Calculated properties

crystal & space group & theory & ΔHf [eV per atom] & measured \\
\hline
ordered Ti0.75Zr0.25C & P-6m2, No. 187 & PET-MAD-S 1.6 (machine-learned potential) & -0.8 & - \\
ordered CdS0.75Se0.25 & Pmm2, No. 25 & HSE06 & -0.8 & - \\
CaB2GeO6 & R-3, No. 148 & MACE-MPA-0 (machine-learned potential) & -2.6 & - \\
AgNCS & P2_1/m, No. 11 & HSE06+D3(BJ) & 0.3 & AgNCS (C2/c): formation enthalpy = 21 kcal/mol \\